Simulation summary

Task: estimate the PBEsol result for a 3-atom In cluster on hydroxylated α-Al2O3(0001), with 15.3 bridging OH per nm² (lowest form found, unreacted with the surface) (remark: the same calculation in r2SCAN+rVV10 missed its lab check).
Answer: energy gain per atom on clustering of isolated adatoms (positive if clustering is favourable) 0.59 eV, energy to remove one atom from the cluster as an isolated adatom 1.07 eV and energy released per atom on forming the adsorbed cluster from free gas-phase atoms (positive if exothermic) 1.46 eV

Task: estimate the r²SCAN+rVV10 result for Mo_2 on α-cristobalite SiO2(101) with 4.9 F/nm² (best structure from the search, no reaction with the substrate) (remark: this method missed its lab check; rests on an intact structure that is metastable against reacting with the surface).
Answer: energy gain per atom on clustering of isolated adatoms (positive if clustering is favourable) 1.28 eV and energy to remove one atom from the cluster as an isolated adatom 2.55 eV

Q: What does rev-vdW-DF2 give for Mo2/(NH2 + H)/Si(100)-(2×1) (one pair on each dimer, all NH2 on the same side of the row) (best structure found, including reacted configurations) (remark: the same calculation in r2SCAN+rVV10 missed its lab check; may include a change of the surface itself; an atom lies within the surface; includes the cost of raising sunken adatoms to the surface; it reacts with the surface, and a lower structure may well be missing)?
A: The energy gain per atom on clustering of isolated adatoms (positive if clustering is favourable) is 0.56 eV.

Task: estimate the PBEsol result for a 5-atom Au cluster on TiN(111) capped by 1 ML O occupying the N sites of the following layer (best structure from the search, no reaction with the substrate) (remark: the same calculation in r2SCAN+rVV10 missed its lab check; a larger cell may hold a lower, longer shape; rests on an intact structure that is metastable against reacting with the surface; an idealized termination).
Answer: energy gain per atom on clustering of isolated adatoms (positive if clustering is favourable) 1.75 eV, energy to remove one atom from the cluster as an isolated adatom 2.60 eV and reaction energy for dissociation into adsorbed fragments of 3 and 2 atoms 1.93 eV

Task: estimate the PBEsol result for a 4-atom Nb cluster on monolayer WSe2 (lowest form found, unreacted with the surface) (remark: the same calculation in r2SCAN+rVV10 missed its lab check).
Answer: energy gain per atom on clustering of isolated adatoms (positive if clustering is favourable) 2.48 eV, energy to remove one atom from the cluster as an isolated adatom 3.39 eV, formation energy per atom relative to the bulk metal 2.97 eV and reaction energy for dissociation into adsorbed fragments of 2 and 2 atoms 4.62 eV

Task: estimate the RPBE result for the clean Ta-terminated θ-TaN(0001) surface with an adsorbed Al_6 cluster (best structure from the search, no reaction with the substrate) (remark: the same calculation in r2SCAN+rVV10 missed its lab check).
Answer: energy gain per atom on clustering of isolated adatoms (positive if clustering is favourable) 0.54 eV, formation energy per atom relative to the bulk metal -0.84 eV, energy released per atom on forming the adsorbed cluster from free gas-phase atoms (positive if exothermic) 4.00 eV and reaction energy for dissociation into adsorbed fragments of 3 and 3 atoms 1.27 eV

Q: What does r²SCAN+rVV10 give for Bi_3/ML-MoS2 (ML = monolayer) (best structure from the search, no reaction with the substrate) (remark: this method missed its lab check)?
A: The energy gain per atom on clustering of isolated adatoms (positive if clustering is favourable) is 1.37 eV, the energy to remove one atom from the cluster as an isolated adatom is 2.08 eV and the energy released per atom on forming the adsorbed cluster from free gas-phase atoms (positive if exothermic) is 1.69 eV.

Q: What does PBEsol give for a 4-atom Mo cluster on Rh(111) (lowest form found, unreacted with the surface) (remark: the same calculation in r2SCAN+rVV10 missed its lab check; rests on an intact structure that is metastable against reacting with the surface)?
A: The energy gain per atom on clustering of isolated adatoms (positive if clustering is favourable) is 0.41 eV, the energy to remove one atom from the cluster as an isolated adatom is 0.57 eV, the formation energy per atom relative to the bulk metal is 1.04 eV, the energy released per atom on forming the adsorbed cluster from free gas-phase atoms (positive if exothermic) is 6.08 eV and the reaction energy for dissociation into adsorbed fragments of 2 and 2 atoms is 1.60 eV.